[DFT (r2SCAN)] cubic K₂NbSbO₆ (Fm3̄m, cubic): ΔH_f = -2.27 eV/atom
[DFT (r2SCAN)] tetragonal ScMgZr (P4mm, tetragonal): atomic volume = 23.4 Å³ per atom
[r2SCAN+rVV10] tetragonal CdInPSe₄ (I4̄, tetragonal): ΔH_f = -0.33 eV/atom
[Boltzmann equation in r2SCAN] hexagonal Sm₂OTeF₂ (P6₃/m, hexagonal), temperature: 300: directionally averaged lattice thermal conductivity κ_L at 300 K from the r2SCAN phonon BTE = 2.09 W/(m K), lattice thermal conductivity along the least conductive direction at 300 K (r2SCAN) = 1.50 W/(m K), κ_ph anisotropy (most conductive over least conductive direction) at T = 300 K in r2SCAN = 2.2, mean relative phonon linewidth at 300 K (r2SCAN) = 2.7 %, fraction of the phonon thermal conductivity carried by interband tunneling at 300 K (r2SCAN BTE) = 16 %